Computed values

- SrMnO3 (strontium manganese oxide) (Pm-3m): HSE06 largest spin moment on one atom 2.685 μB; vs observed: ordered moment = 2.6 μB (cubic, for Mn, 77 K)
- FeCo3Ni12 (Amm2): HSE06 largest spin moment on one atom 3.421 μB